First-principles data

| Compound | Case | Theory | Remark | Quadrupole coupling C_Q of ¹¹⁵In [MHz] |
|---|---|---|---|---|
| amorphous InGaZnO4 with a low mass density of 5.24 g cm⁻³ | In atom (bonded to 6 O; 3.57 Å from the defect) at interstitial H (charge -1; as a hydroxyl; nearest metals Ga at 2.5 Å, In at 2.6 Å, In at 2.8 Å, In at 2.8 Å and In at 3.1 Å) | HSE06 on r2SCAN geometries | such values missed their lab check, which had only other elements; a learned potential made the glass; metals trap two of the electrons, and in HSE06 such forms are almost never as stable as charge +1; the sign means little, as η is near 1 | 198 |